Calculated properties

DFT (LDA) run on Sr₃TaNbO₈ (R3m) (remark: doubtful: the cell and its end members may not have kept one structure) finished: mixing energy relative to Sr₃Ta₂O₈ and Sr₃Nb₂O₈ in the R3̄m structure = 0.146 meV atom⁻¹